Task: estimate the HSE06 on r²SCAN geometries result for a Ga atom (bonded to 4 O; 2.43 Å from the defect) at interstitial H (charge -1; as a hydroxyl; nearest metals Zn at 2.4 Å, Ga at 2.4 Å, Ga at 2.4 Å, Zn at 2.5 Å and Ga at 2.6 Å) in amorphous Ga-Zn oxide (Ga:Zn = 2:1) (remark: such values missed their lab check; a learned potential made the glass; metals trap two of the electrons; includes a lasting rearrangement of the glass).
Answer: nuclear quadrupole coupling constant C_Q of ⁷¹Ga 12.8 MHz

Task: estimate the binary-encounter-Bethe (BEB) theory on G0W0 levels//ωB97X-D3(BJ) result for gaseous Sn(OH)4 (name: tetrahydroxotin) (remark: not checked against measurements).
Answer: electron energy at the peak of the ionisation cross section 88 eV

Task: estimate the DD-PBE0 on HSE06 geometries result for the complex formed by a Ga-for-Sn substitution and a F-for-O substitution in rutile tin(IV) oxide in #136 (charge +1, spin 1/2, about Cs symmetry, nucleus: Ga with 5 O at 1.89 to 2.18 Å, part of the defect, 2.18 Å from the atom with the most spin).
Answer: ⁶⁹Ga quadrupole coupling constant 33.5 MHz and site spin magnetisation (Voronoi-cell integration) -0.007 electrons

Task: estimate the r²SCAN+rVV10 with HSE06 band edges result for Cr on Al's site in GaAlSb2 in P-4m2 (an ordered alloy, with the pure elements as reservoirs) (remark: not checked against measurements).
Answer: defect formation energy at mid-gap 1.77 eV and favoured charge state with the Fermi energy at the middle of the band gap 0.00 e

Q: What does hybrid DFT (HSE06) give for vanadium (V, which isn't a vacancy) on Nb's site in B-Nb2O5 in C2/c?
A: The shortest V–O separation, defect charge +2 is 1.60 Å, the vanadium displacement from the lattice site in the +2 charge state is 0.21 Å, the shortest V–O separation, defect charge 0 is 1.61 Å, the vanadium displacement from the lattice site in the 0 charge state is 0.03 Å, the shortest V–O separation, defect charge -1 is 1.63 Å and the vanadium displacement from the lattice site in the -1 charge state is 0.10 Å.

Task: estimate the transition-state theory on r²SCAN+rVV10 with RPBE's prefactor result for one Al adatom on the Co(0001) surface biaxially compressed by 1.5% (remark: not checked against measurements).
Answer: hopping rate per path in the easiest direction at 25 °C 6.2e+09 s⁻¹, hopping rate per path in the easiest direction at 100 °C 2e+10 s⁻¹ and hopping rate per path in the easiest direction at 250 °C 7.5e+10 s⁻¹

Task: estimate the HSE06-D3(BJ)//r²SCAN+rVV10 result for the reaction GaCl3(g) → GaCl2* + Cl* (dissociative adsorption; GaCl2 goes to the As atom and Cl to the Ga atom) at the two atoms of one dimer (bare Ga and bare As) on clean GaAs(001)-c(4×4)α (the dimer is the middle one of its block, 1.28 nm² cell) (remark: r2SCAN+rVV10 missed its lab check on barriers).
Answer: E$_{a}$ from the adsorbed state 0.44 eV, transition-state energy relative to the separated reactants -1.16 eV and E$_{a}$,rev 0.11 eV

Q: What does rev-vdW-DF2 give for NH$_{3}$* + I* ⟶ NH$_{2}$* + HI* on the mixed Sc-Si termination of ScSi(010) with axes c < a < b (remark: not checked against measurements)?
A: The reaction energy for separately adsorbed reactants and products is 1.66 eV.